Computed values

Formula, System, Functional, Remark, Share of the conduction band edge on Br [%], Spin splitting of the conduction band edge (minority minus majority) [eV]
2H-MoTe2 (P63/mmc) with Br on 1% of the Te sites (2.6×10²⁰ cm⁻³), "bulk layered crystal, periodic array of neutral dopants, at the undoped r2SCAN+rVV10 lattice, site symmetry m, no spin-orbit coupling", TASK on r2SCAN+rVV10 geometries, "not checked against measurements; another form is close in energy, and other methods may prefer it", 0.4, 0.004